Calculated properties

the dissociation of adsorbed AlHCl into adsorbed AlCl and H on the Al/Ru-terminated RuAl(110) surface was studied in harmonic transition-state theory on rev-vdW-DF2 (remark: this method missed its lab check on barriers), where its 200 °C forward rate constant, log10(k/s⁻¹) equals 12.3, its 300 °C forward rate constant, log10(k/s⁻¹) equals 12.5 and its 400 °C forward rate constant, log10(k/s⁻¹) equals 12.6.
gaseous SbH(NEtMe)2 (name: bis(ethylmethylamido)hydridoantimony) was studied in binary-encounter-Bethe (BEB) theory on G0W0 levels//ωB97X-D3(BJ) (remark: not checked against measurements), where its total electron-impact ionization cross section at 50 eV equals 27.3 Å², its total electron-impact ionization cross section at 70 eV equals 28.5 Å², its total electron-impact ionization cross section at 100 eV equals 27.3 Å², its total electron-impact ionization cross section at 200 eV equals 21.3 Å², its total electron-impact ionization cross section at 500 eV equals 12.3 Å² and its total electron-impact ionization cross section at 1000 eV equals 7.39 Å².
A Zn atom (bonded to 5 O at 1.91 to 2.27 Å) in amorphous GaZnO_x (Ga/Zn = 1/5) (non-defective cell, melt-quench realization 5) was studied in LAK on r2SCAN geometries (remark: such values missed their lab check; a learned potential made the glass), where its ⁶⁷Zn quadrupolar coupling constant C_Q equals -27.9 MHz.
Within r2SCAN+rVV10, the band of the Si-O stretch of OH bonded to Si (4 modes per cell) at the reacting site after the step O-H* + MoO2Cl2 → O-MoO2Cl* + HCl on fully OH-passivated Si(111) (one group on each first-layer atom) (slab model with a cell area of 1.2 nm²) (remark: not checked against measurements; an idealized termination; the product may have lower forms) is found to have a surface-normal component of the infrared intensity per cell of 56 km/mol.
Within HSE06, a complex of a substitutional Sr impurity at the Hf site and a substitutional Ta impurity at the Hf site in ferroelectric orthorhombic hafnium(IV) oxide (charge 0, spin 1/2, about C1 symmetry, nucleus: Hf with 7 O at 2.02 to 2.25 Å, 2.08 Å from the atom with the most spin) (remark: this charge is never the stable one; the electron may be partly the host's own; the isotropic part lacks core polarization) is found to have an isotropic hyperfine coupling constant of ¹⁷⁷Hf of -25.7 MHz and a ¹⁷⁷Hf anisotropic hyperfine parameter b (A∥ = a + 2b) of -0.83 MHz.
A complex of a substitutional Al impurity at the Zr site and a substitutional N impurity at the O site in ordered Hf0.5Zr0.5O2 in Pc (polar orthorhombic phase, Hf and Zr in alternate (001) planes, charge +3, at a 3-fold site of O, C1 symmetry, local vibrational mode: the highest of 2) was studied in RPBE at r2SCAN's lattice (remark: its lab check passed, but had no case like this), where its harm. freq. equals 1113 cm-1.
NiSi2 in Fm-3m (fluorite-type structure, in shear on (001) along [100], other stresses relaxed) was studied in r²SCAN, where its τ_true(γ = 1.4%) equals 1.40 GPa, its τ_true(γ = 3.5%) equals 3.18 GPa, its τ_true(γ = 7%) equals 5.36 GPa, its τ_true(γ = 10.5%) equals 7.55 GPa, its τ_true(γ = 14%) equals 9.48 GPa and its τ_true(γ = 17.5%) equals 10.8 GPa.
An O atom (bonded to 3 In and 1 Ga; 2.52 Å from the defect) at an O vacancy holding two H (charge 0; as two H on metals; the missing O was bonded to 2 In and 1 Ga; nearest metals In at 1.8 Å, In at 2.1 Å, Ga at 2.9 Å, In at 3.2 Å and In at 3.5 Å) in amorphous In-Ga-Zn oxide (In:Ga:Zn = 10:1:1) was studied in HSE06 on r2SCAN geometries (remark: such values missed their lab check; a learned potential made the glass), where its ¹⁷O quadrupolar coupling constant C_Q equals -3.26 MHz.
A complex of a substitutional Mn impurity at the Ga site and a N-site vacancy in hexagonal gallium mononitride (charge -1, spin 2, about C1 symmetry, nucleus: Ga with 3 N at 1.95 to 1.98 Å, 2.83 Å from the atom with the most spin) was studied in HSE06 (remark: may be spin-contaminated; the isotropic part lacks core polarization), where its principal value of A(⁶⁹Ga) closest to zero equals -64.4 MHz, its ⁶⁹Ga A-tensor eigenvalue of intermediate magnitude equals -67.4 MHz and its ⁶⁹Ga principal hyperfine coupling constant (largest in magnitude) equals -75.4 MHz.
Within rev-vdW-DF2, the dissociation of adsorbed Al(CH3CH(CH2)CH3)3 into Al(CH3CH(CH2)CH3)2* plus CH3CH(CH2)CH3* on mixed Al/Sc-terminated Al3Sc(111) preloaded with 3.4 N(CH3)2 per square nanometre (periodic surface cell of 2.03 square nanometres) (remark: this method missed its lab check on clean surfaces' barriers; the layer rearranges into a higher form than its reference, and a lower one may exist; the barrier may be far too high, as the top wasn't joined to the reactant; getting through the layer probably has a higher barrier; no saddle, as the path falls straight to the products) is found to have a proposed-path barrier height above the adsorbed initial state of 0.47 eV and a maximum energy along the proposed reaction path, relative to the gas-phase reactant of 0.01 eV.
Within r2SCAN on HSE06 geometries, a complex of a substitutional Al impurity at the Ge site and an O-site vacancy in argutite (germanium(IV) oxide) (charge 0, spin 1/2, about C2v symmetry, nucleus: O with 3 Ge at 1.87 to 1.91 Å, 1.88 Å from the atom with the most spin, mean of 2 alike) (remark: this charge is never the stable one) is found to have a nuclear quadrupole coupling constant of ¹⁷O of 8.16 MHz and a net unpaired spin inside the atomic Voronoi polyhedron of 0.026 electrons.
Within LAK on r2SCAN geometries, an O atom (bonded to 3 Ga; 2.88 Å from the defect) at an O vacancy (charge 0; the missing O was bonded to 2 Ga and 1 Zn; nearest metals Ga at 1.4 Å, Ga at 1.6 Å, Zn at 2.4 Å, Ga at 3.1 Å and Ga at 3.3 Å) in amorphous GaZnO_x (Ga/Zn = 2/1) (remark: such values missed their lab check; a learned potential made the glass) is found to have a ¹⁷O quadrupolar coupling constant C_Q of 5.73 MHz.
the H-decorated V_C near the SiO2/polar-face 4H-SiC interface (interface 1 (SiO2 on the silicon face, (0001), of 4H-SiC), 3.8 Å into the 4H-SiC) was studied in r²SCAN (remark: one site in one model; a metastable level in HSE06; the same calculation in HSE06 missed its lab check), where its Fermi level above the 4H-SiC VBM at which charge states +3 and +2 have equal formation energy equals 0.22 eV and its Fermi level above the 4H-SiC VBM at which charge states +2 and +1 have equal formation energy equals 0.21 eV.
As in an interstitial position in cristobalite-like germanium(IV) selenide in I-42d was studied in HSE06 (remark: this charge state isn't settled), where its nearest-neighbour As–Se distance, charge state +3 equals 2.63 Å, its nearest-neighbour As–Se distance, charge state +2 equals 2.61 Å and its nearest-neighbour As–Se distance, charge state +1 equals 2.38 Å.
An ordered monolayer of the thiol C6H6S (R-SH → RS* + ½ H2, R = phenyl) on Al(111) (clean surface) (packing density 4.15 molecules/nm², 2 per supercell) was studied in BEEF-vdW on rev-vdW-DF2 geometries (remark: not checked against measurements), where its bare-surface work function Φ0 equals 4.27 eV.
The etch step (*Ge)(*GeH)Ge(OH)2 + HF(g) → (*Ge)GeF(OH)2 + *GeH2 (HF breaking the Ge-Ge chain bond; once the site has reacted with 1 H2O) on H/Ge(110) at a coverage of one H on every top-layer Ge atom (lateral cell size: 1.36 nm²) was studied in HSE06-D3(BJ)//r2SCAN+rVV10 with a ωB97M-V cluster correction (remark: r2SCAN+rVV10 missed its lab check on barriers; a higher saddle may lie on the way), where its energy barrier from the adsorbed reactants to the transition state equals 1.95 eV, its TS energy relative to isolated reactants equals 1.39 eV and its reverse barrier equals 1.17 eV.